| Crystal | Space group | Case | Method | Remark | Result |
|---|---|---|---|---|---|
| AgIrSc2 | Fm-3m | - | DFT-PBEsol | - | average DOS within approximately ±0.2 eV of the Fermi level 0.609 states/eV per atom; Fermi-surface average of vF 4.720 10⁵ m/s; unscreened plasma energy averaged over polarisation directions 4.663 eV; direction-averaged ρλ 11.97 10⁻¹⁶ Ω m² |
| Ga2RhMg3 | Immm | uniaxial [100] strain of -1% | mTASK | - | average DOS within approximately ±0.2 eV of the Fermi level 0.404 states/eV per atom |
| TiHfSe2Te2 | P2/m | +2% [010] uniaxial strain, lateral dimensions fixed | r2SCAN-L | - | average DOS within approximately ±0.2 eV of the Fermi level 0.236 states/eV per atom |
| AlIr2Sr2Si | P4mm | biaxial ε∥ = -4.5%, (001) plane | DFT-PBEsol | - | average DOS within approximately ±0.2 eV of the Fermi level 0.711 states/eV per atom; strain energy 54.18 meV per atom; mean in-plane stress σ∥ (positive = tensile) -7.366 GPa |
| CaMgLi | I4mm | - | DFT-PBEsol | - | average DOS within approximately ±0.2 eV of the Fermi level 0.673 states/eV per atom; Fermi-surface average of vF 4.648 10⁵ m/s; Hill shear modulus 13.15 GPa; E_VRH 32.95 GPa; elastic modulus C11 31.87 GPa; elastic modulus C12 17.08 GPa |
| WVHf | P3m1 | keeping the TiVW lattice | DFT (LDA) | - | average DOS within approximately ±0.2 eV of the Fermi level 1.124 states/eV per atom; Fermi-surface average of vF 3.337 10⁵ m/s |
| PdNO2F6 | Cmmm | at p = 1.5 GPa | DFT (r2SCAN) | - | average DOS within approximately ±0.2 eV of the Fermi level 0.502 states/eV per atom; spin polarization near the Fermi level -92.06 %; maximum spin magnetic moment on a single atom 0.375 Bohr magnetons |
| 3R-TaSe2 | - | sheared by +4.5% between the [1-100] and [11-20] axes | rVV10 | - | average DOS within approximately ±0.2 eV of the Fermi level 0.836 states/eV per atom; Fermi-surface average of vF 2.527 10⁵ m/s; strain energy 7.232 meV per atom; shear stress σs 2.203 GPa |
| Y3Ru2Ni | P4/mmm | -1% biaxial strain in the (110) plane | hybrid DFT (HSE06) | doubtful | average DOS within approximately ±0.2 eV of the Fermi level 0.338 states/eV per atom |
| Cu3Nb | I4/mmm | - | DFT (LDA) | - | average DOS within approximately ±0.2 eV of the Fermi level 0.356 states/eV per atom; Fermi-surface average of vF 4.121 10⁵ m/s; Hill shear modulus 57.33 GPa; E_VRH 157.1 GPa; Poisson's ratio (Hill) 0.370; speed of sound (longitudinal, polycrystalline) 5.435 km/s |
| In2Au2Sb | P-3m1 | uniaxial [11-20] strain of -3% | DFT-PBEsol | - | average DOS within approximately ±0.2 eV of the Fermi level 0.394 states/eV per atom |
| CaYAgIn | F-43m | - | hybrid DFT (HSE06) | - | average DOS within approximately ±0.2 eV of the Fermi level 0.421 states/eV per atom; Fermi-surface average of vF 6.854 10⁵ m/s |
| ZnZr2Mg2 | I4/mmm | - | DFT (r2SCAN) | - | average DOS within approximately ±0.2 eV of the Fermi level 0.648 states/eV per atom; unscreened plasma energy averaged over polarisation directions 3.714 eV; bare in-plane plasma frequency ωp,ab 4.289 eV; unscreened plasma frequency along c 2.143 eV; direction-averaged ρλ 15.92 10⁻¹⁶ Ω m²; ρ0λ within the basal plane 11.77 10⁻¹⁶ Ω m² |
| GaNb4C2P | P-6m2 | - | hybrid DFT (HSE06) | - | average DOS within approximately ±0.2 eV of the Fermi level 0.317 states/eV per atom |
| Al4Pt3Co | R3 | at p = 4.5 GPa | r2SCAN+rVV10 | - | average DOS within approximately ±0.2 eV of the Fermi level 0.569 states/eV per atom |
| NiRuV | P-6m2 | - | hybrid DFT (HSE06) | - | average DOS within approximately ±0.2 eV of the Fermi level 0.562 states/eV per atom; Fermi-surface average of vF 4.597 10⁵ m/s; Hill shear modulus 90.00 GPa; E_VRH 242.7 GPa; elastic modulus C11 436.0 GPa; elastic modulus C12 168.8 GPa |